At the GW (G0W0 from HSE06) level, ZnBeTe2 [I-42d] shows a calculated band gap of 3.3 eV.
According to DFT-r2SCAN, orthorhombic CoNiSi [Pnma] has a bulk modulus of 210 GPa.
According to DFT-HSE06, Ba4Bi2O9 [P63/mmc] has a calculated least direct gap of 3.37 eV.
According to DFT-r2SCAN, the (130) surface of Sc4SiS2 [Cmc21] has a work function of 3.4 eV.